Simulation summary

Sr4Pb4S4Te3Se (space group R3m) by OFR2 (remark: doubtful: it includes the strain energy of another functional's geometry) => alloy formation enthalpy from the R3m parent compounds SrPbSSe and SrPbSTe 8.813 meV atom⁻¹
Pb2S2SeSr2Te (space group Pm) by HSE06 => alloy formation enthalpy from the R3m parent compounds SrPbSSe and SrPbSTe 11.98 meV atom⁻¹